Simulation summary

Compound; Space group; System; Theory; Remark; Result; measured
tetragonal Li3PS4; No. 121; -1% uniaxial strain parallel to [110]; PBEsol; without LO-TO splitting; top optical phonon 531 cm⁻¹; -
corundum-type In2O3; -; ε_biax = -1% in the (0001) plane; PBE; doubtful; "mean electronic relative permittivity 5.136; long-wavelength refractive index (mean over directions) 2.266"; unstrained In2O3 (Ia-3): electronic permittivity = 4.08 (single crystal), refractive index = 1.95 (at 1250 nm)